compound, case, functional, remark, bare-surface work function Φ0 [eV]
bare (111)-oriented iridium surface, "ordered monolayer of the alkyne C10H18 (R-C≡CH → RCC* + ½ H2, R = octyl), coverage 4.49 molecules nm⁻², 2 per surface cell", optB88-vdW on rev-vdW-DF2 geometries, not checked against measurements; noisy by about 0.05 eV, 5.77